NaAg3ZrSe4 (P-43m); HISS; calculated smallest direct gap: 3.010 eV